monoclinic HfO2, La substituting for Hf adjacent to Nb substituting for Hf, charge +2, spin 1, about C1 symmetry, nucleus: O with 2 Hf at 2.04 to 2.09 Å, 1 O at 2.09 Å and 1 La at 2.35 Å, 6.05 Å from the atom with the most spin | PBEsol on HSE06 geometries | ¹⁷O A_iso: -18.8 MHz | ¹⁷O dipolar hyperfine coupling T (A∥ = a_iso + 2T): -32.5 MHz | CQ(¹⁷O): -6.06 MHz | Voronoi spin population of the atom: 0.404 electrons